Q³ α-cristobalite SiO$_{2}$(101) surface (4.9 SiOH nm⁻²), band of the O-H stretch of weakly hydrogen-bonded OH bonded to Si (one mode per cell) at the reacting site after the step O-H* + SiMe3(NEt2) → O-SiMe2(NEt2)* + CH4, A$_{cell}$ = 1.6 nm² by PBEsol (remark: not checked against measurements; the product may have lower forms; rough, from few k-points) -> IR intensity per cell summed over both in-plane directions 440 km/mol
bilayer In$_{2}$S$_{3}$ in the α-In$_{2}$Se$_{3}$ structure, fourfold sides pointing away from the interface, on the sliding path from AbBcA BaCcB to AbBcA CbAaC stacking, in-plane lattice strained -2% along both axes, site letters run upward, cations lowercase and anions uppercase by LDA (remark: not checked against measurements; a layer's own planes slip at some shifts, so it may keep its form only by symmetry) -> lattice constant (fixed at the monolayer value under this strain) 3.748 Å, change in the electrostatic potential discontinuity, top-side minus bottom-side vacuum -38.0 mV, switchable vertical polarization in 2D (half the absolute difference in areal dipole density between the two states) 0.168 pC/m, max. interlayer shear stress 366 MPa
the reaction Ru(Me-amd)2(CO)2* → Ru(CH3NC(CH3)NCH2)(Me-amd)(CO)2* + H* on Al-terminated RuAl(100) precovered with 1.9 Me-amd per nm², 1.61 nm² cell, Me-amd: N,N'-dimethylacetamidinate by rev-vdW-DF2 (remark: this method missed its lab check on clean surfaces' barriers; any barrier to entering the layer is left out) -> transition-state energy relative to the gas-phase reactant -0.61 eV
anatase (titanium dioxide), V$_\text{Ti}$, net magnetization 0 μB (q = -2), 1 μB (q = -3), metastable geometry for q = -2 by HISS (remark: one charge is never the lowest (negative U); a lower electronic state was found; one vibration describes it poorly; the carrier changes its orbital on the way; the host also self-traps holes; such barriers missed their lab check, and real ones can be far lower) -> hole capture barrier E$_{b}$ (classical, CCD, initial charge state q = -3) 0.73 eV
beta-Si3N4 (P63/m), Se on N's site, 2c (on the threefold axis) N site, charge -1, no free-carrier scattering, 1e20 defects/cm³ by HSE06 (partly with r2SCAN force constants) + T-matrix and Boltzmann transport (remark: the same calculation in r2SCAN missed its lab check on dopants that give free carriers; the defect's scattering is probably a little low; may not be converged in the phonon mesh; this method makes the pure crystal's conductivity far too high) -> in-plane (⊥ c) lattice thermal conductivity at room temperature 58.2 W/(m·K), lattice thermal conductivity along the c axis at room temperature 104 W/(m·K)
zinc-blende gallium arsenide, Hf$_\text{Ga}$, charge 0, spin 1/2, about D2 symmetry, nucleus: As with 4 Ga at 2.45 to 2.46 Å, 6.2 Å from the atom with the most spin, mean of 4 alike by HSE06 (remark: the isotropic part lacks core polarization; in a test radical the isotropic part was over 25% off the all-electron value) -> ⁷⁵As isotropic hyperfine coupling constant a$_{iso}$ 7.23 MHz, ⁷⁵As anisotropic hyperfine constant b (A∥ = a + 2b) 0.53 MHz
transition state of the gas-phase oxidative addition Ru(CH3)Cp(CO) + CH4 → RuH(CH3)2Cp(CO), step 2 of 2 on the singlet surface by ωB97X-D3(BJ) -> magnitude of ν$_{imag}$ 693 cm-1, Hirshfeld charge of the first reactant fragment 0.08 e
pristine (0001) facet of α-phase Al$_{2}$O$_{3}$, surface O atom (bonded to 3 Al, and to Si of the adsorbate; level with the adsorbate-free surface's top heavy atom; one of 3 alike) beside reacted SiCl2 (split into Si (on O) and 2 × Cl (on Al)), 0.73 nm⁻² coverage by r2SCAN ΔSCF on r2SCAN+rVV10 geometries (remark: its lab check passed, but had no case like this; other products may be lower) -> O 1s core ionization energy (relative to the vacuum level of the surface with no adsorbate, calibrated using one experimental peak) 536.31 eV, O 1s BE shift from the substrate signal 0.97 eV, initial-state contribution to the substrate-referenced oxygen 1s binding-energy shift 1.01 eV, final-state contribution to the O 1s core-level shift relative to the substrate peak -0.04 eV